We ran LAK on r²SCAN geometries on an O atom (bonded to 2 In and 1 Ga at 1.88 to 2.20 Å) in reduced-density amorphous InGaZnO4 (ρ = 4.75 g cm⁻³) (no defects, quench #2) (remark: such values missed their lab check; a learned potential made the glass) and found that its ¹⁷O quadrupole coupling C_Q (eQV_zz/h) is 4.72 MHz.